{"formula": "β-Ga2O3 (010), clean surface", "case": "ligand transfer O* + SO2Cl2 → O-SO2Cl* + Cl*, which hands Cl to a top Ga atom (originally bonded to 3 O), 1.37 nm² cell", "xc": "r2SCAN+rVV10", "remark": "the surface is metastable, as it has a lower form", "interatomic Cl-Ga distance in the activated complex (bond made by the reaction) [Å]": 2.45, "interatomic S-O distance in the activated complex (bond made by the reaction) [Å]": 2.24, "S-Cl separation at the saddle point (bond broken in the reaction) [Å]": 2.17, "lower limit of the imaginary vibrational frequency at the transition state [cm-1]": 114}